Calculated properties

Li$_4$CrSi$_5$N$_{10}$ (space group Cm, no. 8)
functional: r2SCAN meta-GGA
average volume per atom: 10 A^3/atom

LaMgTiN$_3$ (space group C2/c, no. 15)
functional: r2SCAN meta-GGA
formation enthalpy: -1.5 eV/atom

Sc$_2$Cr$_3$S$_{12}$ (space group C2/m, no. 12), (110) surface
functional: r2SCAN meta-GGA
remark: may be polar
specific surface energy: 0.4 J/m²

Ti$_2$VCoZnSi (space group P-4m2, no. 115)
functional: r2SCAN meta-GGA
average volume per atom: 14 A^3/atom